Computed values

## rhombohedral YLuSe2F2 (R-3m)
PBEsol results
average electron effective mass: 0.51 m₀

## monoclinic ordered In0.5Al0.125Ga0.375S0.375Se0.625 (Pm)
PBE+D3(BJ) results
average electron effective mass: 0.13 m₀